Simulation summary

the (001) monoclinic Ga3AsTe3 surface [Cm, no. 8] was studied in DFT-r2SCAN (remark: on the second side of (001), next to Ga and Te), where its r2SCAN H2(g) dissociative chemisorption barrier equals 0.554 eV, its r2SCAN dissociative adsorption energy of H2 (adjacent fragments) equals -0.24 eV and its r2SCAN transition-state energy for H2 dissociation equals 0.55 eV.
Within DFT-r2SCAN, the (112) surface of NaReO4 [I41/a] (remark: on (112), next to O and Re) is found to have a r2SCAN H2(g) dissociative chemisorption barrier of 1.97 eV, a ΔE‡_diss(H2*, r²SCAN) of 2.06 eV, a r2SCAN transition-state energy for H2 dissociation of 1.97 eV and a r2SCAN dissociative adsorption energy of H2 (adjacent fragments) of 0.93 eV.
Within DFT-r2SCAN, the (110) GaAs surface (remark: on (110), next to As and Ga) is found to have a r2SCAN H2(g) dissociative chemisorption barrier of 0.905 eV, a r2SCAN transition-state energy for H2 dissociation of 0.90 eV and a r2SCAN dissociative adsorption energy of H2 (adjacent fragments) of -0.10 eV.
the (110) InSb surface was studied in DFT-r2SCAN (remark: on (110), next to In and Sb), where its r2SCAN H2(g) dissociative chemisorption barrier equals 1.197 eV, its r2SCAN transition-state energy for H2 dissociation equals 1.20 eV and its r2SCAN dissociative adsorption energy of H2 (adjacent fragments) equals 0.40 eV.
the (100) tetragonal ZnLi2GeTe4 surface [I-4, no. 82] was studied in DFT-r2SCAN (remark: on (100), next to Li, Te and Zn), where its r2SCAN H2(g) dissociative chemisorption barrier equals 0.818 eV, its ΔE‡_diss(H2*, r²SCAN) equals 1.04 eV, its r2SCAN transition-state energy for H2 dissociation equals 0.82 eV and its r2SCAN dissociative adsorption energy of H2 (adjacent fragments) equals 0.22 eV.
the (001) orthorhombic Cu3BaO4 surface [Cmmm, no. 65] was studied in DFT-r2SCAN (remark: on (001), nearest to Cu and O), where its r2SCAN H2(g) dissociative chemisorption barrier equals 0.85 eV, its ΔE‡_diss(H2*, r²SCAN) equals 0.93 eV and its r2SCAN transition-state energy for H2 dissociation equals 0.85 eV.
Within DFT-r2SCAN, the (001) monoclinic Ag2SiS3 surface [P21/c, no. 14] (remark: on (001), next to Ag and S) is found to have a r2SCAN H2(g) dissociative chemisorption barrier of 1.252 eV, a r2SCAN dissociative adsorption energy of H2 (adjacent fragments) of 0.69 eV and a r2SCAN transition-state energy for H2 dissociation of 1.25 eV.
Within DFT-r2SCAN, the (001) surface of Bi2CuO4 [P4/ncc] (remark: on (001), next to Cu and O) is found to have a r2SCAN H2(g) dissociative chemisorption barrier of 0.92 eV, a r2SCAN dissociative adsorption energy of H2 (adjacent fragments) of 0.45 eV and a r2SCAN transition-state energy for H2 dissociation of 0.92 eV.